With DFT-PBEsol, we obtain for tetragonal Zr₂Bi intermetallic (I4/mmm, no. 139) a lowest optical phonon at the zone centre (negative if imaginary) of 56.91 cm⁻¹.

With DFT-r2SCAN, we obtain for A15 Nb₃Ga a density of states within about 0.2 eV of the Fermi level of 1.437 states/eV per atom.

With MEAM (force field), we obtain for Mn4Fe3Ni (Fmm2) a volume of 12.0 Å³/atom.

With RS-DDH, we obtain for tetragonal ZrO₂ a calculated band gap of 6.01 eV. In experiments on ZrO2 (P42/nmc), the band gap is 5.8 eV (tetragonal).